bare Ru(0001) against SiOCH (modelled by methylated amorphous SiO2 with 2.8 Si-CH3 and 1.4 OH per nm²), initial uptake of RuO4 after the inhibitor hexafluoroacetylacetone (enol) (100 Pa; a layer with a one-molecule gap in each cell wherever it stays), at 10 Pa precursor
functional: transition-state theory on r²SCAN+rVV10 (no better than guessing on published processes)
remark: this method missed its lab check on sticking probabilities; first steps on ideal surfaces, not a film's selectivity; one patch of a glass that a learned potential made; the slab may have a lower form; this approach missed its lab check on selectivity; uptake on Ru(0001) may be too high; uptake on SiOCH may be too low
log10 of the uptake rate ratio of Ru(0001) to SiOCH at 150 °C: 13.2
log10 of the uptake rate ratio of Ru(0001) to SiOCH at 250 °C: 11.5
log10 of the uptake rate ratio of Ru(0001) to SiOCH at 350 °C: 10.2